crystal	case	theory	remark	result
the aqueous oxidation of the Ge-H bond of GeH3-H by H2SO5	3 further explicit waters, etchant at 1 mol/L, its parts already together, one-step oxidation	LC-ωPBE-D3(BJ)/SMD//B3LYP-D4	this method missed its lab check; the change with temperature is unreliable; B3LYP-D4 and ωB97M-V disagree, so the saddle may be misplaced; ωB97M-V's barriers for Ge and SiGe are far above those from measured etch rates	log10 k (Eyring, per bond, k in s⁻¹, 80 °C, 1 M preassociated etchant) -10.0; log10 k (Eyring, per bond, k in s⁻¹, 130 °C, 1 M preassociated etchant) -7.9
aqueous Si–N cleavage of the Si(NH<sub>2</sub>)<sub>2</sub>(OH)-NHSiH<sub>3</sub> cluster model of SiN_x with water as the reactant and HF as the promoter	3 further explicit waters, etchant at 1 mol/L, associative path	PBE0-D3(BJ)/SMD//B3LYP-D4	this method missed its lab check; the change with temperature is unreliable; probably overstates the barrier, as another protonated group would leave first; ωB97M-V's Si-N barriers are far below those from measured etch rates	lg(k/s⁻¹) per bond from Eyring theory at 80 °C and c(etchant) = 1 mol/L 3.5
cleavage of the Si–O bond by HF in water for the SiF<sub>3</sub>-OSiH<sub>3</sub> cluster model of SiO<sub>2</sub>	2 further explicit waters, etchant at 1 mol/L, associative path	PBE0-D3(BJ)/SMD//B3LYP-D4	this method missed its lab check; the change with temperature is unreliable	lg(k/s⁻¹) per bond from Eyring theory at 80 °C and c(etchant) = 1 mol/L 3.4
NH<sub>2</sub>O⁻-induced Si–H bond rupture in Si(SiH<sub>3</sub>)<sub>2</sub>F-H (a molecular model of silicon) in aqueous media	3 further explicit waters, etchant at 1 mol/L, associative path	LC-ωPBE-D3(BJ)/SMD//B3LYP-D4	this method missed its lab check; the change with temperature is unreliable	lg(k/s⁻¹) per bond from Eyring theory at 80 °C and c(etchant) = 1 mol/L 0.8
reaction of H<sub>2</sub>O<sub>2</sub> with GaCl<sub>2</sub>(H<sub>2</sub>O)–OGa(OH)<sub>2</sub>(H<sub>2</sub>O) (model compound for Ga<sub>2</sub>O<sub>3</sub>) in water that cleaves the Ga–O linkage but not the reagent's O–O bond	3 further explicit waters, etchant at 1 mol/L, a path on which the metal first binds the new group	ωB97M-V/C-PCM//B3LYP-D4	this method missed its lab check; the change with temperature is unreliable; the metal has fewer neighbors than in many solids, so may react far more easily than its film; the metal may hold too few waters; ωB97M-V's barriers on metals are below measured ones; forms with a further bridge, which can be much lower, were left out	lg(k/s⁻¹) per bond from Eyring theory at 80 °C and c(etchant) = 1 mol/L 8.2
aqueous cleavage of the Zn-O bond of Zn(OH)(H2O)2-OIn(OH)2(H2O) (a cluster model of an oxide of In, Ga, Zn or Sn, such as IGZO or ITO) by HF with H3O⁺	3 further explicit waters, etchant at 1 mol/L, its parts already together, a path on which the metal first binds the new group	r2SCAN-D4/SMD//B3LYP-D4	this method missed its lab check; the change with temperature is unreliable; the metal has fewer neighbors than in many solids, so may react far more easily than its film; the metal may hold too few waters; ωB97M-V's barriers on metals are below measured ones; forms with a further bridge, which can be much lower, were left out	log10 k (Eyring, per bond, k in s⁻¹, 80 °C, 1 M preassociated etchant) 8.3
the aqueous cleavage of the Ge-O bond of Ge(OGeH3)2(OH)-OGeH3 (a cluster model of GeO2) by HF2⁻	3 further explicit waters, etchant at 1 mol/L, associative path	r2SCAN-D4/SMD//B3LYP-D4	this method missed its lab check; the change with temperature is unreliable	lg(k/s⁻¹) per bond from Eyring theory at 80 °C and c(etchant) = 1 mol/L 6.4
the aqueous cleavage of the Si-N bond of SiF3-N(CH3)2 (a cluster model of SiCN) by HF with H3O⁺	3 further explicit waters, etchant at 1 mol/L, its parts already together, associative path	r2SCAN-D4/SMD//B3LYP-D4	this method missed its lab check; the change with temperature is unreliable; ωB97M-V's Si-N barriers are far below those from measured etch rates	log10 k (Eyring, per bond, k in s⁻¹, 80 °C, 1 M preassociated etchant) 2.5